| Formula | Theory | Remark | Result |
|---|---|---|---|
| amorphous Al50La26Si14Ta10 oxide | HSE06 | a learned potential made the glass | calculated E_g (with band tails) 5.34 eV |
| amorphous Ge23P9Se68 (at.%) | r2SCAN | a learned potential made the glass | total dielectric constant (electronic + ionic) 8.72 |
| amorphous Al2O3–SiO2–La2O3 (36 mol% Al2O3, 56.1 mol% SiO2, 7.9 mol% La2O3) | HSE06 | a learned potential made the glass | calculated E_g (with band tails) 5.70 eV |
| amorphous B20C32H17Si31 (density 1.775 g/cm³) | r2SCAN+rVV10 | a learned potential made the glass | elastic modulus (E) 87.5 GPa; avg. bond length 1.861 angstrom; formation energy E_f 0.240 eV/atom; pressure P -3.0 GPa |
| amorphous Bi2O3–PbO–TeO2 (24.2 mol% Bi2O3, 29.8 mol% PbO, 46 mol% TeO2) | r2SCAN with HSE06's shift | a learned potential made the glass | calculated optical gap E_opt from Tauc extrapolation 3.27 eV; RI at 633 nm 2.326 |
| amorphous TiO2–Al2O3 (83 mol% TiO2, 17 mol% Al2O3) | r2SCAN | a learned potential made the glass | total dielectric constant (electronic + ionic) 20.8 |
| amorphous Al2O3–CaO–B2O3 (44.8 mol% Al2O3, 40 mol% CaO, 15.2 mol% B2O3) | r2SCAN+rVV10 | a learned potential made the glass | density ρ 2.761 g cm⁻³; elastic modulus (E) 86.7 GPa; average cation coordination number 4.53; avg. bond length 1.940 angstrom; formation energy E_f -3.14 eV/atom |
| amorphous Ge31Si15Sb14Se20.4S19.6 (at.%) | r2SCAN+D3 | a learned potential made the glass | energy of formation -0.144 eV/atom |